{"compound": "the reaction Co(acac)3* → Co(CH3C(O)CHC(CH2)O)(acac)2* + H* on Si-terminated CoSi2(111) precovered with 4.0 I per nm²", "system": "1.49 nm² cell, acac: acetylacetonate", "method": "harmonic transition-state theory on r2SCAN+rVV10//rev-vdW-DF2", "remark": "the same calculation in rev-vdW-DF2 missed its lab check on clean surfaces' barriers; may be too fast, as any rise to the separated fragments isn't counted", "log10(k_f/s⁻¹) at 200 °C": -3.4, "log10(k_f/s⁻¹) at 300 °C": -0.6, "log10(k_f/s⁻¹) at 400 °C": 1.3, "log10(reaction probability per collision from the gas) at 300 °C, site blocking by the layer ignored": -10.2}
{"compound": "the reaction Ru(CH3CH(CH2)CH3)Cl(CO)3* → RuCl(CO)3* + CH3CH(CH2)CH3* on Al/Ru-terminated RuAl(110)", "method": "harmonic transition-state theory on rev-vdW-DF2", "remark": "this method missed its lab check on barriers; a ligand is bound by another atom than usual; only an estimate, as no saddle converged", "log10(k_f/s⁻¹) at 200 °C": -5.5, "log10(k_f/s⁻¹) at 300 °C": -2.2, "log10(k_f/s⁻¹) at 400 °C": 0.0}
{"compound": "the reaction SiCl2* → SiCl* + Cl* on Mo/Si-terminated tetragonal MoSi2(110)", "method": "harmonic transition-state theory on RPBE//rev-vdW-DF2", "log10(k_f/s⁻¹) at 200 °C": 11.2, "log10(k_f/s⁻¹) at 300 °C": 11.5, "log10(k_f/s⁻¹) at 400 °C": 11.7, "log10(k_rev/s⁻¹) at 300 °C, per site at unit coverages": 7.7, "reactive sticking coefficient at 300 °C (log10)": 0.0}
{"compound": "elementary step *Hf(NH3)Br → *Hf(HBr)(NH2) on the Hf/N-terminated (100) surface of HfN", "method": "harmonic transition-state theory on RPBE//rev-vdW-DF2", "remark": "the path's real top is probably higher; only an estimate, as no saddle converged; a reactant or product has no intact minimum", "log10(k_f/s⁻¹) at 200 °C": -4.3, "log10(k_f/s⁻¹) at 300 °C": -1.3, "log10(k_f/s⁻¹) at 400 °C": 0.7}
{"compound": "O3* → O2* + O* on Ir(211) precovered with 1.8 CH2CHCH2/nm²", "system": "slab cell with a surface area of 1.09 nm²", "method": "harmonic transition-state theory on optB88-vdW//rev-vdW-DF2", "remark": "the same calculation in rev-vdW-DF2 missed its lab check on clean surfaces' barriers; a stray imaginary mode, so a lower structure may lie near; an adsorbed state may be short-lived; it may split as it lands; no saddle, as the path falls straight to the products", "log10(k_f/s⁻¹) at 200 °C": 12.2, "log10(k_f/s⁻¹) at 300 °C": 12.2, "log10(k_f/s⁻¹) at 400 °C": 12.2}
{"compound": "reaction AlCl3* → AlCl2* + Cl* on Al-terminated γ-TiAl(110) precovered with 3.7 CH3CH(CH3)O per nm²", "system": "slab cell with a surface area of 1.37 nm²", "method": "harmonic transition-state theory on rev-vdW-DF2", "remark": "this method missed its lab check on clean surfaces' barriers; the layer rearranges into a higher form than its reference, and a lower one may exist; an adsorbed state may be short-lived; the search may have missed a lower arrangement of the layer; no saddle, as the path falls straight to the products; may be too fast, as any rise to the separated fragments isn't counted", "log10(k_f/s⁻¹) at 200 °C": 11.9, "log10(k_f/s⁻¹) at 300 °C": 12.0, "log10(k_f/s⁻¹) at 400 °C": 12.1}
{"compound": "Si2H6* → SiH3SiH2* + H* on the Si-terminated Mo3Si(110) surface with 3.0 CO/nm² preadsorbed", "system": "slab cell with a surface area of 1.35 nm²", "method": "harmonic transition-state theory on rev-vdW-DF2", "remark": "this method missed its lab check on clean surfaces' barriers; an adsorbate has partly split; the saddle has no imaginary mode on a rigid slab", "log10(k_f/s⁻¹) at 200 °C": 12.2, "log10(k_f/s⁻¹) at 300 °C": 12.2, "log10(k_f/s⁻¹) at 400 °C": 12.3, "log10(k_rev/s⁻¹) at 300 °C, per site at unit coverages": 9.0}
{"compound": "reaction Ru(CH3)Cp(CO)2* + O* → Ru(CH2)Cp(CO)2* + OH* on Ru(0001) precovered with 10.1 O per nm²", "system": "slab cell with a surface area of 1.59 nm²", "method": "harmonic transition-state theory on optB88-vdW//rev-vdW-DF2", "remark": "the same calculation in rev-vdW-DF2 missed its lab check on clean surfaces' barriers; the barrier may be too high, as the path starts above the reactants' lowest state; may be too fast, as any rise to the separated fragments isn't counted", "log10 of the forward rate constant in site⁻¹ s⁻¹ at 200 °C and unit coverages": -1.4, "log10 of the forward rate constant in site⁻¹ s⁻¹ at 300 °C and unit coverages": 1.5, "log10 of the forward rate constant in site⁻¹ s⁻¹ at 400 °C and unit coverages": 3.5}
{"compound": "the reaction Nb(CH3)3Cl2* → Nb(CH3)2Cl2* + CH3* on Si-terminated NbSi2(10-12) precovered with 3.3 N(CH3)2 per nm²", "system": "1.53 nm² cell", "method": "harmonic transition-state theory on RPBE//rev-vdW-DF2", "remark": "the layer rearranges into a higher form than its reference, and a lower one may exist; the search may have missed a lower arrangement of the layer; may be too fast, as any rise to the separated fragments isn't counted; the reactant is unbound in this method, so this means little", "log10(k_f/s⁻¹) at 200 °C": 11.0, "log10(k_f/s⁻¹) at 300 °C": 11.4, "log10(k_f/s⁻¹) at 400 °C": 11.7}
{"compound": "reaction Sc(Me-amd)3* → Sc(CH3NC(CH3)NCH2)(Me-amd)2* + H* on Al/Sc-terminated Al3Sc(111) precovered with 6.9 CH3 per nm²", "system": "2.03 nm² cell, Me-amd: N,N'-dimethylacetamidinate", "method": "harmonic transition-state theory on rev-vdW-DF2", "remark": "this method missed its lab check on clean surfaces' barriers; may be too fast, as any rise to the separated fragments isn't counted", "log10(k_f/s⁻¹) at 200 °C": -1.1, "log10(k_f/s⁻¹) at 300 °C": 1.3, "log10(k_f/s⁻¹) at 400 °C": 3.1, "log10(reaction probability per collision from the gas) at 300 °C, site blocking by the layer ignored": -11.2}
{"compound": "the reaction SiCl3I* → SiCl3* + I* on Ni/Si-terminated NiSi(010) (axes b < a < c)", "method": "harmonic transition-state theory on rev-vdW-DF2", "remark": "this method missed its lab check on barriers", "log10(k_f/s⁻¹) at 200 °C": 9.5, "log10(k_f/s⁻¹) at 300 °C": 10.0, "log10(k_f/s⁻¹) at 400 °C": 10.4, "log10(k_rev/s⁻¹) at 300 °C, per site at unit coverages": -2.6, "reactive sticking coefficient at 300 °C (log10)": -1.6}
{"compound": "reaction Co(CO)3(NO)* → Co(CO)3* + NO* on Co/Si-terminated CoSi(100) precovered with 3.4 CO per nm²", "system": "slab cell with a surface area of 1.17 nm²", "method": "harmonic transition-state theory on rev-vdW-DF2", "remark": "this method missed its lab check on clean surfaces' barriers; an adsorbed state may be short-lived; it may split as it lands; the barrier may be too high, as the path starts above the reactants' lowest state; may be too fast, as any rise to the separated fragments isn't counted", "log10(k_f/s⁻¹) at 200 °C": 7.5, "log10(k_f/s⁻¹) at 300 °C": 8.5, "log10(k_f/s⁻¹) at 400 °C": 9.1}
{"compound": "surface reaction CH2C(CH)NH* → CH2C(CH)N* + H* over θ-CuAl2(101) (Al/Cu termination)", "method": "harmonic transition-state theory on r2SCAN+rVV10//rev-vdW-DF2", "remark": "the same calculation in rev-vdW-DF2 missed its lab check on barriers; a pose that displaces a surface atom is lower", "log10(k_f/s⁻¹) at 200 °C": 3.2, "log10(k_f/s⁻¹) at 300 °C": 4.9, "log10(k_f/s⁻¹) at 400 °C": 6.1}
{"compound": "surface reaction Zr(CH2)(CH3)* → Zr(CH3)* + CH2* over Al-terminated D0_23-ZrAl3(110)", "method": "harmonic transition-state theory on r2SCAN+rVV10//rev-vdW-DF2", "remark": "the same calculation in rev-vdW-DF2 missed its lab check on barriers; the saddle has no imaginary mode on a rigid slab", "log10(k_f/s⁻¹) at 200 °C": 1.6, "log10(k_f/s⁻¹) at 300 °C": 3.6, "log10(k_f/s⁻¹) at 400 °C": 5.0, "log10(k_rev/s⁻¹) at 300 °C, per site at unit coverages": 3.9}
{"compound": "RhH(CO)(ads) → RhH(ads) + CO(ads) on Rh(111)", "method": "harmonic transition-state theory on optB88-vdW//rev-vdW-DF2", "remark": "the same calculation in rev-vdW-DF2 missed its lab check on barriers; a ligand is bound by another atom than usual", "log10(k_f/s⁻¹) at 200 °C": 10.6, "log10(k_f/s⁻¹) at 300 °C": 11.1, "log10(k_f/s⁻¹) at 400 °C": 11.4}
{"compound": "the reaction Ti(N(CH3)2)2Cl2* → Ti(CH3NCH2)(N(CH3)2)Cl2* + H* on Si-terminated C54-TiSi2(111) precovered with 8.8 Si per nm²", "system": "1.36 nm² cell", "method": "harmonic transition-state theory on r2SCAN+rVV10//rev-vdW-DF2", "remark": "the same calculation in rev-vdW-DF2 missed its lab check on clean surfaces' barriers; may be too fast, as any rise to the separated fragments isn't counted", "log10(k_f/s⁻¹) at 200 °C": 3.8, "log10(k_f/s⁻¹) at 300 °C": 5.5, "log10(k_f/s⁻¹) at 400 °C": 6.8, "reactive sticking coefficient at 300 °C (log10)": -5.6}
{"compound": "AlCl dissociation step on Al-terminated Ni2Al3(10-11) (AlCl(a) → Al(a) + Cl(a))", "method": "harmonic transition-state theory on RPBE//rev-vdW-DF2", "remark": "the saddle has no imaginary mode on a rigid slab", "log10(k_f/s⁻¹) at 200 °C": 5.1, "log10(k_f/s⁻¹) at 300 °C": 6.4, "log10(k_f/s⁻¹) at 400 °C": 7.3, "log10(k_rev/s⁻¹) at 300 °C, per site at unit coverages": 5.8, "reactive sticking coefficient at 300 °C (log10)": 0.0}
{"compound": "reaction Ni(CH2CHCH2)(Cp)* → Ni(CH2CHCH)(Cp)* + H* on Si-terminated NiSi2(111) precovered with 15.6 Ni per nm²", "system": "slab cell with a surface area of 1.15 nm²", "method": "harmonic transition-state theory on RPBE//rev-vdW-DF2", "remark": "may be too fast, as any rise to the separated fragments isn't counted", "log10(k_f/s⁻¹) at 200 °C": 1.8, "log10(k_f/s⁻¹) at 300 °C": 3.7, "log10(k_f/s⁻¹) at 400 °C": 5.1, "reactive sticking coefficient at 300 °C (log10)": -11.3}
{"compound": "the reaction Al(iPr-amd)(CH3)2* → Al(CH3)2* + iPr-amd* on Co(0001)", "system": "iPr-amd: N,N'-diisopropylacetamidinate", "method": "harmonic transition-state theory on r2SCAN+rVV10//rev-vdW-DF2", "remark": "the same calculation in rev-vdW-DF2 missed its lab check on barriers; its magnetic state may differ from rev-vdW-DF2's; the barrier may be far too high, as the path may not begin at the reactant's lowest pose; only an estimate, as no saddle converged", "log10(k_f/s⁻¹) at 200 °C": -2.0, "log10(k_f/s⁻¹) at 300 °C": 0.0, "log10(k_f/s⁻¹) at 400 °C": 1.5, "log10(k_rev/s⁻¹) at 300 °C, per site at unit coverages": -1.9, "reactive sticking coefficient at 300 °C (log10)": -7.3}
{"compound": "MoOF4* → MoF4* + O* on Mo(110) precovered with 3.6 C2H5/nm²", "system": "slab cell with a surface area of 1.12 nm²", "method": "harmonic transition-state theory on rev-vdW-DF2", "remark": "this method missed its lab check on clean surfaces' barriers; the layer rearranges into a higher form than its reference, and a lower one may exist; it may split as it lands; may be too fast, as any rise to the separated fragments isn't counted", "log10(k_f/s⁻¹) at 200 °C": 10.8, "log10(k_f/s⁻¹) at 300 °C": 11.2, "log10(k_f/s⁻¹) at 400 °C": 11.4}